At the r2SCAN level, Pt6Ag2Zn in Fmmm shows a mean atomic volume of 15 Å3/atom.
According to PBEsol, PuPd2Si2 in I4/mmm (+2.4% biaxial strain in the (110) plane) has a mean atomic volume of 17 Å3/atom.
According to mBEEF, BaSrPd<sub>2</sub>Rh<sub>4</sub>In<sub>8</sub> in P2/m (remark: doubtful: it includes the strain energy of another functional's geometry) has a formation energy per atom of -0.5 eV atom⁻¹.
According to PET-OMat-S (machine-learned potential), Ga<sub>3</sub>Sb<sub>4</sub>BN<sub>8</sub> in P3m1 has a formation energy per atom of 0.2 eV atom⁻¹.
At the HSE06 level, Sr2IrO4 in P4/mmm (-3% biaxial strain in the (100) plane, other dimensions held) shows a calculated band gap of 1.8 eV. Measurements on unstrained Sr2IrO4 (I41/acd) find a band gap of 0.62 eV (charge gap, approximate).
At the PBEsol+DMFT level, YMnC in P42/mmc (remark: not the ground state) shows a calculated band gap of 0.0 eV.
According to PBEsol, KUCuTe<sub>3</sub> in Cmcm has a lowest optical phonon frequency at Γ (imaginary shown as negative) of 24.19 cm-1.
According to MGGAC, TaMoCo<sub>4</sub>Al<sub>2</sub> in P4/mmm (+1.5% equibiaxial strain in (001)) has a density of electronic states g(E) within roughly 0.2 eV on either side of the Fermi level of 0.307 states/eV per atom, a spin polarization near E<sub>F</sub> of 95.48 % and a maximum site-projected spin moment of 1.312 μ_B.
According to HSE06, CsHgNO3Cl2 in P63/mmc (-0.5% biaxial strain in the (10-10) plane) has a mean atomic volume of 24 Å3/atom.
According to SevenNet-l3i5 (machine-learned potential), Zn<sub>3</sub>S<sub>2</sub>Te in P6<sub>3</sub>mc has a formation energy per atom of -0.6 eV atom⁻¹.
According to HSE06, GeAs2Te4 in R-3m (R-3m order with 40% unlike pairs) has a calculated band gap of 0.4 eV.
According to PBEsol, Sc<sub>3</sub>Fe<sub>2</sub>RuSi<sub>3</sub> in Amm2 (ε<sub>biax</sub> = -3.6% in the (001) plane, all other strains zero) has a mean nearest-neighbour distance of 2.417 Å, a shortest Sc nearest-neighbour distance of 2.559 Å and a longest center-to-vertex distance in the Sc coordination polyhedron of 2.905 Å.
At the r2SCAN+D3(BJ) level, C<sub>7</sub>H<sub>5</sub>Bi in Pc shows an average electron effective mass of 0.82 m_e.
According to PBE0, Cu2HgTiS4 in I-42m (+0.75% uniaxial strain along [100]) has a calculated direct band gap of 2.169 eV.
According to r2SCAN, YRu in Pm-3m ([111] axis strained uniaxially by -1.5%) has a density of electronic states g(E) within roughly 0.2 eV on either side of the Fermi level of 0.667 states/eV per atom, a Fermi velocity averaged over the Fermi surface of 6.905 10⁵ m/s, an E(ε) − E(0) of 1.184 meV atom⁻¹ and a uniaxial tensile stress (negative in compression) of -1.452 GPa.
According to SevenNet-l3i5 (machine-learned potential), NaBe<sub>4</sub>P<sub>3</sub> in R-3m has an incompressibility of 87 GPa.
At the rev-vdW-DF2 level, carbon dioxide in P6<sub>2</sub>22 (remark: doubtful) shows an orientationally averaged effective hole mass (harmonic average) of 1.698 m_e.
At the HSE06 level, NbRu2Mg in Fm-3m shows a formation energy per atom of -0.4 eV atom⁻¹.
At the PBEsol level, dimanganese nitride in Pnnm (-1% equibiaxial strain in (001)) shows a magnetic moment per atom of 1.2 μB per atom.
According to r2SCAN, LuRu<sub>2</sub>BP in Cmcm has an incompressibility of 198 GPa.
According to HSE06, CaCdMg<sub>4</sub>Cu<sub>4</sub> in P-1 has a mean atomic volume of 20 Å3/atom.
According to PBEsol, KBe<sub>4</sub>As<sub>3</sub> in P4/mmm has an orientationally averaged effective hole mass (harmonic average) of 0.251 m_e, a shear modulus (VRH average) of 30.26 GPa, a Hill Young's modulus E<sub>H</sub> of 75.06 GPa, a C11 of 142.1 GPa and a C12 of 5.54 GPa.
According to PBEsol, SrMgCoGa<sub>2</sub> in P4/mmm (FM ordering) has a magnetic moment per atom of 0.0 μB per atom.
At the GFN1-xTB (tight binding) level, Pd8Cu in I4/mmm shows a lowest optical phonon frequency at Γ (imaginary shown as negative) of 96.31 cm-1.